1. P$\bar{3}$m1 Mg$_{3}$Nb$_{6}$O$_{11}$(11$\bar{2}$0)/F$\bar{4}$3m CdSe(110) heterojunction: r2SCAN+rVV10 with HSE06 band edges valence offset (film less substrate) 1.56 eV, conduction offset (film less substrate) 1.35 eV
2. Ia$\bar{3}$ Mg$_{3}$P$_{2}$(100)/P4mm BaTiO$_{3}$(100) heterojunction: r2SCAN+rVV10 with HSE06 band edges valence offset (film less substrate) 2.76 eV, conduction offset (film less substrate) 1.71 eV
3. Fd$\bar{3}$m La$_{2}$Hf$_{2}$O$_{7}$(110)/P4$_{2}$/mnm TiO$_{2}$(100) heterojunction: r2SCAN+rVV10 with HSE06 band edges valence offset (film less substrate) -0.0785 eV, conduction offset (film less substrate) 2.45 eV
4. R-3m Bi2Se3(0001) on Fm-3m SrCl2(111): r2SCAN+rVV10 with HSE06 band edges valence offset (film less substrate) 2.16 eV, conduction offset (film less substrate) -4.26 eV
5. I4/mmm Ba2PbO4(110) on Fd-3m Si(110), fit 2: r2SCAN+rVV10 with HSE06 band edges valence offset (film less substrate) -1.59 eV, conduction offset (film less substrate) -0.301 eV
6. R$\bar{3}$c AlF$_{3}$(0001)/C2/c Y$_{2}$SiO$_{5}$(11$\bar{1}$) heterojunction: r2SCAN+rVV10 with HSE06 band edges valence offset (film less substrate) -4.49 eV, conduction offset (film less substrate) -0.305 eV
7. C2/c GdNbO$_{4}$(110)/Cmce P(010) heterojunction: r2SCAN+rVV10 with HSE06 band edges (remark: 4f levels left out) valence offset (film less substrate) -1.65 eV, conduction offset (film less substrate) 3.15 eV
8. Fd$\bar{3}$m Si(110)/Ia$\bar{3}$ Y$_{2}$O$_{3}$(110) heterojunction: r2SCAN+rVV10 with HSE06 band edges valence offset (film less substrate) 3.50 eV, conduction offset (film less substrate) -1.07 eV; vs expt.: the interface of Si with Y2O3: valence band offset = 1.6 eV (Si's edge is the higher, film, XPS), conduction band offset = 3.3 eV (Y2O3's edge is the higher, film, XPS)
9. P$\bar{3}$m1 SrMg$_{2}$Sb$_{2}$(0001)/P2$_{1}$2$_{1}$2$_{1}$ BaSiO$_{3}$(001) heterojunction: r2SCAN+rVV10 with HSE06 band edges valence offset (film less substrate) 4.17 eV, conduction offset (film less substrate) -0.990 eV
10. Fdd2 Au$_{2}$O$_{3}$(010)/P6$_{3}$/mmc LiNbO$_{2}$(0001) heterojunction: r2SCAN+rVV10 with HSE06 band edges valence offset (film less substrate) -0.963 eV, conduction offset (film less substrate) -0.821 eV
11. PtF4(100) (Fdd2)/LiCoO2(0001) (R-3m) heterointerface: r2SCAN+rVV10 with HSE06 band edges valence offset (film less substrate) -0.0593 eV, conduction offset (film less substrate) -1.01 eV
12. I$\bar{4}$2m Cu$_{2}$CdSnS$_{4}$(001)/P2$_{1}$/c La$_{2}$Si$_{2}$O$_{7}$(001) heterojunction: r2SCAN+rVV10 with HSE06 band edges valence offset (film less substrate) 2.34 eV, conduction offset (film less substrate) -3.54 eV